Simulation summary

## monoclinic MgCd2ZnTe4 in Cm, monoclinic
PET-OMat-S (machine-learned potential) results
incompressibility: 36 GPa

## InGaSSe, 2D sheet, bilayer, one layer rotated by 180°, Se at the hollow site
HSE06@PBE results
remark: doubtful
electron affinity (EA): 4.43 eV

## Cs2WBr3Cl3 in R-3m, 2 + 2 superlattice
PBE results
remark: doubtful
density of states within about 0.4 eV of the Fermi energy: 0.817 states/eV per atom

## Bi2SeTe2, 2D sheet, two monolayers in the same orientation, tellurium above bismuth
vdW-DF-cx results
computed minimum direct band gap: 0.741 eV